Ir(111) (clean surface), C atom (in C14H17Ru; bonded to H, 2 C and Ru; one of 7 alike) of the adsorbed product of the step Ru(EtCp)2 → C14H17Ru* + H* (Ru(EtCp)2 dissociates at a C-H bond of an ethyl's CH3), 0.98 nm⁻² coverage by RPBE ΔSCF on r²SCAN+rVV10 geometries (remark: not checked against measurements; the product may have lower forms; a charge-transfer final state, so the main line may lie higher) → core-level C 1s binding-energy shift (relative to C bonded to H, 2 C and Ru in gaseous Ru(EtCp)2, the lower in binding energy of 2 such, after adding the adsorbate-free surface's work function) 0.37 eV
CH3N(CH3)CH2CHNCH2 on Al-terminated NiAl(100) by optB88-vdW//rev-vdW-DF2 (remark: the same calculation in rev-vdW-DF2 missed its lab check) → formation energy (against CH4(g), NH3(g) and H2(g)) 2.88 eV
Ti2CN (space group I4_1/amd), vacancy-assisted niobium migration, ordered alloy, substitutional on the Ti site, paired with a Ti vacancy by optB86b-vdW on r²SCAN geometries (remark: not checked against measurements) → solute-vacancy binding energy (positive if they attract) 0.21 eV
Si(CH3)3N(CH3)2(ads) on clean Ru(10-10), 1.09 intact molecules per nm² by vdW-DF2 (remark: at best metastable, as a reacted form is lower in r2SCAN+rVV10) → shortest bond from adsorbate N to surface Ru 2.54 Å
amorphous oxide of Ga and Zn in the atomic ratio 2:1, Ga atom (bonded to 5 O; 3.97 Å from the defect) at an O vacancy holding two H (charge 0; as two H on metals; the missing O was bonded to 2 Ga and 1 Zn; nearest metals Ga at 1.7 Å, Ga at 1.9 Å, Zn at 2.0 Å, Zn at 3.0 Å and Ga at 3.1 Å) by LAK on r²SCAN geometries (remark: such values missed their lab check; a learned potential made the glass) → quadrupole coupling C_Q of ⁷¹Ga 15.2 MHz
reaction Cu(hfac)(cod)* → Cu(cyclo[CCH2CH2CHCHCH2CH2CH])(hfac)* + H* on Al-terminated θ-CuAl2(001) precovered with 13.7 H per nm², 1.83 nm² cell, cod: 1,5-cyclooctadiene, hfac: hexafluoroacetylacetonate by harmonic transition-state theory on rev-vdW-DF2 (remark: this method missed its lab check on clean surfaces' barriers; the surface itself rearranges; the layer rearranges into a higher form than its reference, and a lower one may exist; an adsorbed state may be short-lived; it may split as it lands; the barrier may be too high, as the path starts above the reactants' lowest state; may include a further rebuilding of the surface; a lower path, on which other bonds change too, may exist; may be too fast, as any rise to the separated fragments isn't counted) → log10 of the forward rate constant in s⁻¹ (200 °C) -14.5, log10 of the forward rate constant in s⁻¹ (300 °C) -9.8, log10 of the forward rate constant in s⁻¹ (400 °C) -6.5
hydroxylated cubic bixbyite In2O3(111) (3.4 bridging OH/nm²), C atom (in C2H6GaO; bonded to 3 H and C) of the adsorbed product of the step O-GaEt2* + H2O → O-GaEt(OH)* + C2H6 (earlier: GaEt3 binds at O-H and loses Et as C2H6), 0.56 nm⁻² coverage by HSE06 ΔSCF on r²SCAN+rVV10 geometries (remark: not checked against measurements; the product may have lower forms) → core-level C 1s binding-energy shift (relative to C bonded to 3 H and C in gaseous GaEt3) -1.32 eV
amorphous 3:1:2 indium-gallium-zinc oxide, In atom (with a share of the trapped electrons; neighbours O at 2.08, 2.09, 2.14 and 2.14 Å; H at 1.98 Å; nearest metal Zn at 3.11 Å; 1.98 Å from the defect) at an O vacancy with one H 3.3 Å away (charge -1; as H on metal; the missing O was bonded to 3 In and 1 Zn; the metals nearest to the vacant site are In at 1.7 Å, In at 2.1 Å, In at 2.5 Å, In at 2.7 Å and Zn at 3.7 Å) by HSE06 ΔSCF on r²SCAN geometries (remark: not checked against measurements; a learned potential made the glass; it may ionize in a larger cell; metals trap two of the electrons, and in HSE06 such forms are almost never as stable as charge +1; without the cell's charged background, about 0.2 eV higher per unit of positive charge) → core-level In 3d binding-energy shift (relative to its element's mean in the defect-free film) -0.46 eV
orthorhombic antimony(III) selenide, silicon at an interstitial site, at the chemical-potential limit giving the lowest formation energy, Δμ(Si) = -0.54 eV (elemental reference) by r²SCAN+rVV10 with HSE06 band edges (remark: a lower state may be missing; not checked against measurements) → formation energy with Fermi level at valence band top (charge +4) -1.68 eV, formation energy with Fermi level at valence band top (charge +3) -0.98 eV, formation energy with Fermi level at valence band top (charge +2) -0.81 eV, formation energy with Fermi level at valence band top (charge 0) 1.84 eV, formation energy with Fermi level in mid gap 0.61 eV
single Pt adatom on monolayer h-BN under 1.5% of biaxial tension by HSE06//r²SCAN+rVV10 (remark: the same calculation in r2SCAN+rVV10 missed its lab check on barriers) → hopping diffusion barrier in the easiest direction 0.710 eV
amorphous oxide of Ga and Zn in the atomic ratio 5:1, Ga atom (bonded to 4 O; to 5 O without the defect; 3.78 Å from the defect) at an O vacancy holding one H (charge -1; as H on metal; the missing O was bonded to 3 Ga and 1 Zn; nearest metals Ga at 1.6 Å, Ga at 1.7 Å, Ga at 2.3 Å, Zn at 2.6 Å and Ga at 3.4 Å) by LAK on r²SCAN geometries (remark: such values missed their lab check; a learned potential made the glass; metals trap two of the electrons) → quadrupole coupling C_Q of ⁷¹Ga -21.0 MHz
dimolybdenum carbide (space group Pbcn), vacancy-assisted silicon migration, replacing molybdenum, paired with a molybdenum vacancy, with a < c < b by HSE06 on r²SCAN geometries (remark: not checked against measurements; a hybrid on so coarse a k-mesh is unreliable in a metal; activation energies built on it missed their lab check) → migration barrier (along [001]) 3.20 eV, top of the highest hop in which the guest moves (above the lowest guest-vacancy pair) 3.20 eV
AlH(CH3)2 on the CO-modified RuAl(100) slab (aluminum termination, initial CO surface density 11.2 per nm²), in-plane cell area 1.07 nm² by r²SCAN+rVV10//rev-vdW-DF2 (remark: the same calculation in rev-vdW-DF2 missed its lab check on clean surfaces; an adsorbed state may be short-lived; it binds differently on the clean surface) → change in adsorption energy from the clean surface (positive if weaker) 1.90 eV
beta-Ga2O3 (space group C2/m), Li on Ga's site next to N on O's site, charge +1, spin 1, on the Ga site with 4 O at a mean 1.84 Å and the O site with 3 Ga at a mean 1.91 Å, about C1 symmetry, nucleus: O with 3 Ga at 1.84 to 1.92 Å, 2.61 Å from the atom with the most spin by HSE06 hybrid DFT → isotropic ¹⁷O hyperfine coupling a -8.03 MHz, axial ¹⁷O hyperfine coupling b (A∥ = a + 2b) -2.29 MHz, quadrupole coupling eQVzz/h of ¹⁷O 7.08 MHz, field-gradient asymmetry η 0.13, net spin on the atom (in its Voronoi cell) 0.027 electrons, net s spin on the atom (in its PAW sphere) 0.002 electrons
Al_Si near the SiO2/Al0.25Ga0.75N polar-face interfaces, 1.9 Å from the N-face Al0.25Ga0.75N (000-1) interface (interface 2) into the amorphous SiO2, bonded to 1 N + 3 O by TASK (remark: one site in one model; includes a wider rearrangement of the stack; involves a charge at which the stack's own anions bond to each other; the same calculation in HSE06 missed its lab check) → transition level above valence band of Al0.25Ga0.75N (+1/0) 0.07 eV
aqueous cleavage of the Ge-O bond of Ge(GeH3)(OH)2-OGeH3 (a cluster model of germanium's native oxide) by HF with H3O⁺, microsolvated by 3 additional H2O, c(preassociated etchant) = 1 mol/L, associative path by ωB97M-V/SMD//B3LYP-D4 (remark: this method missed its lab check) → Gibbs energy of the product complex relative to the separated reactants (25 °C) -2.4 kJ/mol
amorphous 2:3:1 indium-gallium-zinc oxide, O atom (neighbours Zn at 1.96 Å (which has 4 O), Ga at 2.03 Å (5 O), In at 2.11 Å (6 O), In at 2.33 Å (6 O)), sample 6, generated by quenching, no defect introduced, smeared by 1 eV, energy axis anchored to the peak position measured for ZnO by LAK with a full core hole on r²SCAN geometries (remark: not checked against measurements; a learned potential made the glass) → peak cross-section of the O K-edge absorption (1st of 3 peaks) 1.02 Mb, peak cross-section of the O K-edge absorption (2nd of 3 peaks) 0.75 Mb, peak cross-section of the O K-edge absorption (3rd of 3 peaks) 0.36 Mb
unsaturated bond on a Si atom bonded to three C atoms, close to the interface of Al2O3 on 4H-SiC(0001), 0.8 Å into the 4H-SiC from interface 1, the Si face, (0001), of 4H-SiC against Al2O3, total charge 0, reaction: Si• + HCl → Si-Cl + H by r2SCAN meta-GGA (remark: one path at one site in one model; the path dips below its end; not checked against measurements) → energy of the final state relative to the neutral dangling bond alone and HCl in the gas 0.20 eV
Al vacancy near the Si3N4/Al0.25Ga0.75N interface, polar faces of Al0.25Ga0.75N, 3.9 Å deep in Al0.25Ga0.75N from interface 2, the N-polar (000-1) face of Al0.25Ga0.75N in contact with Si3N4, 4-fold N coordinated by TASK (remark: one site in one model; a nearby site is lower; a lower state of another sort isn't counted; the defect moves or rebonds away from this site; not converged with the cell's size; the same calculation in HSE06 missed its lab check) → transition level above valence band of Al0.25Ga0.75N (-2/-3) 1.94 eV
amorphous 1:1:2 indium-gallium-zinc oxide, Zn atom (bonded to 4 O at 1.88 to 2.32 Å), quenched sample no. 7, free of defects by HSE06 on r²SCAN geometries (remark: such values missed their lab check; a learned potential made the glass) → quadrupole coupling C_Q of ⁶⁷Zn 34.3 MHz
amorphous InGaZnO4 slab bearing 6.9 OH per square nanometer of surface, band of the antisymmetric Sn-C stretch of CH3 bonded to Sn (2 modes per cell) at the reacting site before the step O-SnMe3* + H2O → O-SnMe2(OH)* + CH4 (earlier: SnMe4 binds at O-H and loses Me as CH4), in-plane cell area of 1.2 nm² by rev-vdW-DF2 (remark: one small patch, and a learned potential made the glass) → mean length of the stretching bonds 2.155 Å
NbB2 (space group P6/mmm), interstitial F, most stable site, F next to 1 B, F taken from F2 gas by r²SCAN+rVV10 on rescaled r²SCAN geometries (remark: not checked against measurements; the real crystal is probably full of vacancies, unlike this ideal one) → solution energy (without zero-point energy) 3.22 eV, solution energy (with zero-point energy from r2SCAN) 3.27 eV
(0001) face of beta-Si3N4 carrying 6.0 NH2 sites and 6.0 NH sites per nm², band of the symmetric N-C stretch of CH3 bonded to N (3 modes per cell) at the reacting site after the step N-H* + Hf(NMe2)4 → N-Hf(NMe2)3* + HNMe2, in-plane cell area of 1.5 nm² by DFT (PBEsol) (remark: such values missed their lab check in r2SCAN+rVV10; the product may have lower forms) → harmonic wavenumber (intensity-weighted mean) 966 cm-1
amorphous oxide of In and Ga in the atomic ratio 2:1, O atom (bonded to 4 In; 2.91 Å from the defect) at an O vacancy holding one H (charge -1; as H on metal; the missing O was bonded to 4 In; nearest metals In at 2.1 Å, In at 2.2 Å, In at 2.3 Å, In at 2.4 Å and Ga at 2.7 Å) by HSE06 on r²SCAN geometries (remark: such values missed their lab check; a learned potential made the glass; it may ionize in a larger cell; metals trap two of the electrons, and in HSE06 such forms are almost never as stable as charge +1) → quadrupole coupling C_Q of ¹⁷O 3.61 MHz